Computed values

Q: What does r2SCAN give for a Ga atom (bonded to 6 O; 3.21 Å from the defect) at an O vacancy (charge 0; the missing O was bonded to 3 Ga; nearest metals Ga at 1.7 Å, Ga at 1.7 Å, Ga at 2.1 Å, Ga at 3.1 Å and Ga at 3.2 Å) in a-Ga<sub>2</sub>O<sub>3</sub> (remark: such values missed their lab check; a learned potential made the glass)?
A: The ⁷¹Ga quadrupole coupling C_Q (eQV_zz/h) is 16.4 MHz and the asymmetry η<sub>Q</sub> of the quadrupole coupling tensor is 0.44.

Q: What does DD-RSH-CAM give for a Ce substitutional on Ti in tetragonal perovskite TiPbO<sub>3</sub> (remark: this charge state isn't settled)?
A: The closest cerium–oxygen distance, charge state +2 is 2.14 Å, the cerium displacement from the lattice site in the +2 charge state is 0.08 Å, the closest cerium–oxygen distance, charge state 0 is 2.04 Å, the cerium displacement from the lattice site in the 0 charge state is 0.12 Å, the closest cerium–oxygen distance, charge state -1 is 2.18 Å and the cerium displacement from the lattice site in the -1 charge state is 0.21 Å.

Q: What does PBEsol on r²SCAN geometries give for Ti diffusion via vacancies in cubic AlRu in Pm-3m, #221 (starting from Ti on Ru's site and a vacancy of Ru, whose lowest pair has Ti moved to Al's site, rich limits set by the pure elements or spontaneous vacancies, ignoring other compounds) (remark: the same calculation in r2SCAN missed its lab check; an upper bound; diffusion in real samples may be far faster)?
A: The diffusion activation energy at the equilibrium vacancy concentration under Ru-rich conditions is 3.83 eV and the diffusion activation energy at the equilibrium vacancy concentration under Al-rich conditions is 2.58 eV.

Q: What does transition-state theory on rev-vdW-DF2//r²SCAN+rVV10 give for the reaction SnH4(g) → SnH3* + H* (dissociative adsorption) at neighbouring atoms of two dimers in one row (bare Ge and bare Ge) on clean Si(001)-2×1 (2.36 nm² cell) (remark: r2SCAN+rVV10 missed its lab check on barriers; a barrierless path may exist; a state with two lone dangling bonds may have a lower, spin-polarized form)?
A: The log₁₀ of the first-order rate constant for reaction from the adsorbed state, in s⁻¹, at 800 °C is 10.3 and the log₁₀ of the first-order rate constant for reaction from the adsorbed state, in s⁻¹, at 1000 °C is 10.5.

Q: What does harmonic transition-state theory on optB88-vdW//rev-vdW-DF2 give for the decomposition of SiI<sub>3</sub>CH<sub>3</sub>* into SiI<sub>2</sub>CH<sub>3</sub>* and I* over Si/Ti-terminated TiSi<sub>2</sub>(131) in the C54 phase (lattice constants ordered a < b < c) (remark: the same calculation in rev-vdW-DF2 missed its lab check on barriers; it probably has a faster way to split; further bonds break past the saddle)?
A: The log10 of the reverse rate constant in s⁻¹ at 300 °C, per site at unit coverages is 1.7 and the log10 γ at 300 °C, γ = reaction probability per gas-surface collision is 0.0.

Q: What does r2SCAN give for Ag migration by the interstitial mechanism in zinc-blende GaP in F-43m (path: the lowest for long-range travel, charge +1) (remark: a rival form or path lies close; not checked against measurements)?
A: The migration barrier at a hydrostatic volumetric strain of -1.5% is 0.349 eV, the migration barrier at a hydrostatic volumetric strain of +1.5% is 0.297 eV, the E<sub>m</sub> at -2% biaxial (001) in-plane strain, most favourable orientation is 0.366 eV, the E<sub>m</sub> at +2% biaxial (001) in-plane strain, most favourable orientation is 0.285 eV, the lowest migration barrier over all orientations with uniaxial stress along [110] giving -1% strain is 0.315 eV and the lowest migration barrier over all orientations with uniaxial stress along [110] giving +1% strain is 0.297 eV.

Task: estimate the optB88-vdW//rev-vdW-DF2 result for SiH<sub>2</sub>Cl adsorbed on Si-terminated IrSi(011) (b < a < c) precovered with 7.6 Si nm⁻² (1.57 nm² cell) (remark: the same calculation in rev-vdW-DF2 missed its lab check on clean surfaces).
Answer: reaction energy to form it from the gases SiH<sub>4</sub>, HCl and H<sub>2</sub> -1.65 eV and adsorption energy difference from the bare surface (positive if weaker) 0.67 eV

Q: What does HSE06 give for the O-Be pair (O<sub>C</sub>–Be<sub>C</sub>) in cubic diamond (C) (in its lowest form at each charge)?
A: The ε(2-/-) − E<sub>v</sub> is 4.60 eV, the pressure coefficient of ε(-1/-2) − E<sub>V</sub> is 4 meV/GPa and the linear pressure coefficient of E<sub>CBM</sub> − ε(-1/-2) is 1 meV/GPa.

Q: What does HSE06//r²SCAN+rVV10 give for a rearranged form of amorphous SiO2 with free OH, after adsorbing 5.5 HCl per nm² (1.45 nm² cell) (remark: a rebuilt layer, which a real surface needn't reach; one patch of a glass that a learned potential made)?
A: The valence-band maximum (VBM) of the upper half-slab on the absolute vacuum scale is -8.66 eV and the conduction band edge of the slab's upper half on the absolute (vacuum) scale is -2.06 eV.

Task: estimate the ωB97M-V/SMD//B3LYP-D4 result for the third transition state in the aqueous cleavage of the Si-O bond of Si(CH3)F2-OSiH3 (a cluster model of a low-k organosilicate) by HF with H3O⁺ (3 further explicit waters, etchant at 1 mol/L, its parts already together, associative path; at this point: Si-O breaks).
Answer: Si–O(leaving group) Wiberg bond index 0.25, net atomic charge of the silicon centre from intrinsic atomic orbitals 1.95 e and IAO-derived partial atomic charge on the O being displaced -0.86 e

Task: estimate the rev-vdW-DF2//r²SCAN+rVV10 result for the reaction HBr(g) → Br(surface) + 1/2 H2(g) on Br-covered Ru(10-10) at a coverage of 13.1 Br atoms/nm², starting from the clean surface (0.92 nm² cell) (remark: r2SCAN+rVV10 missed its lab check; a rebuilt layer, which a real surface needn't reach; its electronic state is in doubt; r2SCAN+rVV10's magnetism here may be an artefact).
Answer: ΔE<sub>r</sub> averaged over coverage from 0 to this value -1.03 eV

Q: What does PBEsol give for Hf<sub>0.5</sub>Zr<sub>0.5</sub>O<sub>2</sub> (polar orthorhombic Pca2₁) doped with K on 6.25% of the cation sublattice and charge-balanced by vacancies on 4.69% of O sites (stress-free, one quasi-random Hf15Zr15K2O61 cell) (remark: a more distorted form of the stress-free polar phase is lower)?
A: The average clamped static dielectric constant is 23.4, the static relative permittivity ε<sub>r</sub> along the long axis a at constant strain is 21.3, the static relative permittivity ε<sub>r</sub> along the b axis at constant strain is 24.3 and the static dielectric constant along the polar c axis at fixed strain is 24.7.

Task: estimate the r2SCAN result for an As substitutional on N in wurtzite AlN (net spin 2 μB at charge +2 and 1 μB at charge +1) (remark: the spin is unsure; such energies were too low in their lab check).
Answer: E<sub>em</sub>^vert (e⁻ capture, initial q = +2) 4.12 eV and vertical valence-band-to-defect transition energy, initial charge +2 0.78 eV

Q: What does HISS give for a Te substitutional on O in bixbyite In<sub>2</sub>O<sub>3</sub> (net spin 0 μB at charge +2 and 1 μB at charge +1) (remark: one charge is never the lowest (negative U); the host also self-traps holes; such values missed their lab check)?
A: The vertical transition energy for radiative hole capture, initial charge state +1 is 1.46 eV.

Task: estimate the r²SCAN+rVV10 result for an interstitial Cr atom in tetragonal ordered Mg<sub>0.5</sub>Zn<sub>0.5</sub>Se in P-4m2, #115 (an ordered alloy).
Answer: Q<sub>Bader</sub>(Cr), q = +3 1.24 e, Q<sub>Bader</sub>(Cr), q = +2 1.07 e, Q<sub>Bader</sub>(Cr), q = +1 0.75 e and Q<sub>Bader</sub>(Cr), q = 0 0.74 e

Q: What does ωB97M-V/SMD//B3LYP-D4 with 12 explicit outer waters give for aqueous [Cr(C2O4)2(H2O)2]⁻ (octahedral, quartet, ligand bound by 4 carboxyl O; ligand, in any protonation state: oxalate)?
A: The total charge on the outer waters from IAO population analysis is 0.13 e.